{"formula": "water-induced Si–Sn bond scission in aqueous SiH2(OH)-SnH3 (a molecular model of SiGeSn)", "case": "direct reaction in pure water with 3 more waters included explicitly, no intermediate adduct", "xc": "r²SCAN-D4/SMD//B3LYP-D4", "remark": "this method missed its lab check", "ΔG‡ at 25 °C (maximum rise in G from the reactants or any prior minimum) [kJ mol⁻¹]": 43.6, "log10 of the pseudo-first-order Eyring rate constant per bond in s⁻¹ at 25 °C in pure water": 5.1}
{"formula": "otherwise H-passivated Si(110) surface", "case": "reaction SiHCl3(g) → SiCl3* + H* (dissociative adsorption) at two bonded surface atoms (bare Si and bare Si), cell cross-section 1.25 nm² parallel to the surface", "xc": "r²SCAN+rVV10", "remark": "not checked against measurements", "adsorption energy of the reactant before it reacts (negative values mean binding) [eV]": -0.37, "E(product) − E(separated reactants) [eV]": -2.28}
{"formula": "single gas-phase pair of neutral N and Pd atoms", "case": "lowest-energy state found, with respect to the isolated atoms", "xc": "scalar-relativistic LDA", "remark": "not checked against measurements", "potential energy of interaction with the atoms 0.45 Å apart [eV]": 883.6, "potential energy of interaction with the atoms 0.5 Å apart [eV]": 656.2, "potential energy of interaction with the atoms 0.6 Å apart [eV]": 359.2, "potential energy of interaction with the atoms 0.7 Å apart [eV]": 195.4, "potential energy of interaction with the atoms 0.8 Å apart [eV]": 108.0, "potential energy of interaction with the atoms 0.9 Å apart [eV]": 60.56}
{"formula": "α-Al2O3", "sg": "R-3c", "case": "Cl on O's site next to interstitial H, charge +1, spin 1/2, about C1 symmetry, nucleus: Al with 5 O at 1.78 to 2.04 Å, 1 H at 1.83 Å and 1 Cl at 2.26 Å, 1.83 Å from the atom with the most spin", "xc": "HSE06 hybrid DFT", "remark": "this charge is never the stable one", "²⁷Al quadrupolar coupling constant [MHz]": -4.56, "asymmetry of the EFG tensor": 0.84, "N↑ − N↓ in the atom's Voronoi cell [electrons]": 0.010, "site-projected net spin of s character (PAW sphere) [electrons]": -0.003, "N_p↑ − N_p↓ in the atom's PAW sphere [electrons]": 0.005, "integrated d spin density inside the atomic PAW sphere [electrons]": 0.011}
{"formula": "Al3Sc", "sg": "Pm-3m", "case": "(110)-oriented surface, outer planes as cut: AlSc/Al2/AlSc/Al2 at depths of 0.0/1.4/2.9/4.3 Å", "xc": "RPBE//rev-vdW-DF2", "remark": "not checked against measurements", "specific surface energy (at mid-range chemical potentials) [J m-2]": 1.42}
{"formula": "La_Zn at the 180° (21-30) domain wall in wurtzite ZnO", "case": "IDB* with kinks 2.5 u.c. apart, migration step = shift of the existing kinks, q = +1, A_wall = 89 Å² per defect", "xc": "LDA on r²SCAN+rVV10 geometries", "remark": "not checked against measurements; uncorrected for its images' field, which can attract the wall", "E_b to the domain wall (positive if attractive) [eV]": 0.121, "magnitude of the energy change of the defect from one domain to the other [eV]": 0.000}
{"formula": "MoOF4* on O-precovered Mo(110), 8.0 O nm⁻²", "case": "1.12 nm² of surface per periodic cell", "xc": "rev-vdW-DF2", "remark": "the layer rearranges into a higher form than its reference, and a lower one may exist", "net Bader charge of the adsorbate [e]": -1.95, "adsorbate-induced work function change [eV]": 0.61, "upper end of the adsorbate's harmonic vibrational spectrum [cm-1]": 632}
{"formula": "molecular O2 interstitial defect in a-InGaZnO4 cooled at a rate of 3 K ps⁻¹", "case": "site: beside a void, species at charge 0: triplet O2, metal bonds: Zn at 2.43 Å for one O, none for the other O", "xc": "HSE06 (relaxed in HSE06)", "remark": "a learned potential made the glass; not checked against measurements, and a related check on crystals missed; one site in one model; includes a lasting rearrangement of the glass", "effective correlation energy U [eV]": 0.14}
{"formula": "Ga2O3 with an amorphous structure", "case": "O atom (bonded to 3 Ga; 3.69 Å from the defect) at interstitial H (charge +1; as a hydroxyl; nearest metals Ga at 2.3 Å, Ga at 2.3 Å, Ga at 2.8 Å, Ga at 2.8 Å and Ga at 3.2 Å)", "xc": "r2SCAN meta-GGA", "remark": "such values missed their lab check; a learned potential made the glass", "NQCC C_Q for ¹⁷O [MHz]": 4.78, "asymmetry η_Q of the quadrupole coupling tensor": 0.42}
{"formula": "WBr5(g) + 9/2 SiH3CH3(g) → WSi2(s) + 5/2 SiBr2(g) + 27/4 H2(g) + 9/2 CH3(g)", "xc": "rev-vdW-DF2", "remark": "this method missed its lab check, putting depositions too far uphill", "electronic energy change of the reaction, ΔE [eV]": 8.98, "reaction free energy ΔG(T = 200 °C, p_i = 1 bar for each gas) [eV]": 3.07, "reaction free energy ΔG(T = 300 °C, p_i = 1 bar for each gas) [eV]": 2.02, "reaction free energy ΔG(T = 400 °C, p_i = 1 bar for each gas) [eV]": 0.95}
{"formula": "pristine monoclinic HfO2(-111) slab after adding 5.3 HBr per nm² as adsorbate", "case": "simulation cell with a 1.31 nm² cross-section parallel to the surface", "xc": "r²SCAN+rVV10", "remark": "a rebuilt layer, which a real surface needn't reach; from a provisional projection", "mean ICOHP per H-O bond, added H with 1 O neighbors [eV]": -8.80, "ICOBI_avg (H–O) for added H with 1 H–O bonds": 0.72}
{"formula": "Au(PF3)Cl (solid)", "case": "molecular crystal, space group Pnma, Z = 4", "xc": "rev-vdW-DF2", "mean r(Au–Cl) [angstrom]": 2.298, "mean r(Au–P) [angstrom]": 2.204, "shortest intermolecular d(Cl···P) [angstrom]": 3.42, "shortest intermolecular d(P···F) [angstrom]": 3.18, "shortest intermolecular d(Cl···F) [angstrom]": 3.15, "minimum intermolecular Au–Au distance [angstrom]": 3.22}
{"formula": "unsupported (110) nanosheet comprising 3 cationic layers of orthorhombic Pbcn-ZrO2", "case": "Miller indices referred to a 5.0 × 5.6 × 5.2 Å cell, clean surface", "xc": "r²SCAN+rVV10", "remark": "the same calculation in HSE06 missed its lab check; the Pbcn crystal isn't quite a minimum; it may have no barrier to the lower form; only metastable; the k-mesh can miss a band edge", "ionization energy (IE) from the bulk VBM to the mean vacuum level of the two faces [eV]": 6.66}
{"formula": "initially bare Ru(0001), after adsorbing 4.0 F per nm²", "case": "0.76 nm² cell", "xc": "r²SCAN+rVV10", "broken backbonds per supercell": 0.0}
{"formula": "CaTiO3 perovskite (2 N_O + 1 O vacancy per 8 f.u.)", "case": "zero-stress geometry in P1, lowest-energy atomic arrangement found, axes chosen so that a_pc ≤ b_pc ≤ c_pc", "xc": "r²SCAN+rVV10", "remark": "this method missed its lab check; the cell is polar, so this may be a frozen ferroelectric's response", "soft-mode frequency ω_s in the a direction [cm-1]": 123, "soft-mode frequency along the b axis [cm-1]": 104, "soft-mode frequency (E ∥ c) [cm-1]": 63, "a-axis soft-mode contribution normalized to the a-axis ionic dielectric constant": 0.17, "relative weight of the soft mode in the phonon part of the permittivity (E ∥ b)": 0.42, "soft-mode fraction of the ionic dielectric tensor component ε_ion,cc": 0.71}
{"formula": "diffusion of subsurface F toward the Si-terminated Mo3Si(110) surface", "case": "1.5 × 10¹⁴ F atoms/cm², migration from the most favorable site 2.15–4.3 Å deep to the most favorable one no deeper than 2.15 Å", "xc": "rev-vdW-DF2", "remark": "not checked against measurements", "overall energy barrier without zero-point correction [eV]": 0.48, "zero-point energy correction to the barrier [eV]": -0.02, "preexponential factor A at 300 °C [s⁻¹]": 6.2e+12}
{"formula": "bare tungsten(110)", "case": "tris(cyclopentadienyl)lanthanum adsorbed, in-plane cell area 1.13 nm², pressure of the gas 10 Pa", "xc": "transition-state theory on r²SCAN+rVV10", "remark": "crowded by its periodic images; the adsorbed molecule has a nearly broken bond", "base-10 logarithm of the equilibrium fractional coverage of the intact adsorbate at 250 °C, without reactions": 0.0}
{"formula": "gaseous Si(CH3)3(N(C(CH3)(NCH3))(CH3))", "case": "10 Pa in 100 Pa N2", "xc": "unimolecular rate theory on r²SCAN-D4//PBE0-D3(BJ)", "remark": "the same calculation in ωB97M-V missed its lab check on main-group rates; faster routes may be missing; a species has a lower, rearranged form", "log10 of an upper bound on the summed rates of all one-step unimolecular decomposition channels in s⁻¹ at 100 °C": -21.5, "log10 of an upper bound on the summed rates of all one-step unimolecular decomposition channels in s⁻¹ at 200 °C": -12.8, "log10 of an upper bound on the summed rates of all one-step unimolecular decomposition channels in s⁻¹ at 300 °C": -7.1, "log10 of an upper bound on the summed rates of all one-step unimolecular decomposition channels in s⁻¹ at 400 °C": -3.1, "temperature at which the maximum estimate of the total one-step unimolecular dissociation rate reaches 0.01 s⁻¹ [°C]": 435}
{"formula": "aqueous cleavage of the Sn-O bond of Sn(CH3)(OH)2-OSn(OH)2CH3 (a cluster model of a tin-oxo resist) by water (helped by NH3)", "case": "extra explicit H2O: 3, etchant: 1 mol/L, reaction type: hydrolysis", "xc": "r²SCAN-D4/SMD//B3LYP-D4", "remark": "this method missed its lab check; the change with temperature is unreliable; rough, as its top isn't a saddle; the metal has fewer neighbors than in many solids, so may react far more easily than its film; the metal may hold too few waters; ωB97M-V's barriers on metals are below measured ones; forms with a further bridge, which can be much lower, were left out", "log₁₀(k_TST/s⁻¹) per bond (80 °C, [etchant] = 1 M)": 9.0}
{"formula": "In-Ga-Zn oxide (amorphous, 1:1:2 metal atomic ratio)", "case": "O atom (bonded to 3 In and 1 Zn; to 2 In and 2 Zn without the defect; 2.08 Å from the defect) at an O vacancy holding one H (charge -1; as H on metal; the missing O was bonded to 1 In, 1 Ga and 2 Zn; nearest metals Zn at 2.0 Å, Ga at 2.0 Å, In at 2.1 Å, Zn at 2.3 Å and Zn at 3.4 Å)", "xc": "r2SCAN meta-GGA", "remark": "not checked against measurements; a learned potential made the glass; it may ionize in a larger cell; metals trap two of the electrons, and in HSE06 such forms are almost never as stable as charge +1; without the cell's charged background, about 0.2 eV higher per unit of positive charge; with the core hole its sign may differ", "initial-state ΔBE(O 1s) vs. the O mean in the defect-free film [eV]": -0.26, "initial-state O 1s core-level binding energy shift relative to the same atom in the defect-free structure [eV]": 0.05}
{"formula": "SiF on δ-Ni2Si(100), Ni-terminated, in the b < a < c axis setting", "xc": "optB88-vdW//rev-vdW-DF2", "remark": "the same calculation in rev-vdW-DF2 missed its lab check", "formation energy taking HF(g), SiH4(g) and H2(g) as reference states [eV]": -1.92}
{"formula": "AlN", "case": "interstitial silicon (Si_{i}), charge state +4, free-carrier scattering neglected, directionally averaged", "xc": "HSE06 (partly with r²SCAN force constants) + T-matrix and Boltzmann transport", "remark": "the same calculation in r2SCAN missed its lab check on dopants that give free carriers; the defect's scattering is probably a little low; rough, as an atom is too loosely held to be harmonic", "defect concentration for a 10% reduction in lattice thermal conductivity at 300 K [cm^-3]": 2.8e+18, "defect concentration for a 50% reduction in lattice thermal conductivity at 300 K [cm^-3]": 3.6e+19}
{"formula": "interstitial O2 molecule in a-InGaZnO of composition In:Ga:Zn = 2:3:1", "case": "site beside a cavity, triplet O2 when q = 0, metal-bonded through only one O, O–Zn bond length 2.21 Å", "xc": "HSE06 (relaxed in HSE06)", "remark": "a learned potential made the glass; not checked against measurements, and a related check on crystals missed; one site in one model; the glass itself moved as HSE06 relaxed it", "charge-state transition level (-1/-2) under the CBM [eV]": 0.56}
{"formula": "single gas-phase pair of neutral Ge and Tl atoms", "case": "lowest-energy state found, with respect to the isolated atoms", "xc": "scalar-relativistic PBE0", "remark": "not checked against measurements; lacks spin-orbit coupling, which matters here", "potential energy of interaction with the atoms 1.1 Å apart [eV]": 136.0, "potential energy of interaction with the atoms 1.2 Å apart [eV]": 85.85, "potential energy of interaction with the atoms 1.3 Å apart [eV]": 54.68, "potential energy of interaction with the atoms 1.4 Å apart [eV]": 34.96, "potential energy of interaction with the atoms 1.5 Å apart [eV]": 22.29, "potential energy of interaction with the atoms 1.6 Å apart [eV]": 14.04}